First-principles data

At the DFT-PBE level, rhombohedral Fe3Ti2Ge2 (space group R3m, rhombohedral) shows a largest atomic moment of 1.16 μB, a magnetisation of 0.22 T, a size of the spin polarisation at Fermi level of 73 % and a lead of parallel spins over the best other order of 8 meV per magnetic atom. According to DFT-HSE06, triclinic ScNaSbBr7 (space group P-1, triclinic) has a calculated band gap of 3.87 eV.